First-principles data

- amorphous phase of Na2Si2O5, reaction Na-O + H2O → Na-OH + H-O of one molecule with one Na-O bond, at one 2.33 Å bond picked as typical, with the attacked Na bonded to 5 O, and the leaving O to 1 Si and 3 Na at angles of 94°, 101° and 113° to the bond, at the transition state: r2SCAN+rVV10 (remark: a learned potential made the glass; other bonds change too; the attacked bond doesn't fully break) Bader charge of the attacked Na 0.86 e, Bader charge of the leaving O -1.49 e, Bader charge of the molecule's O -1.40 e, Bader charge of the transferred H 0.66 e